Simulation summary

formula & space group & theory & work function Φ [eV] \\
\hline
Ti$_{3}$C$_{2}$As(0001) surface & P6$_{3}$/mmc, No. 194 & r2SCAN meta-GGA & 5.0 \\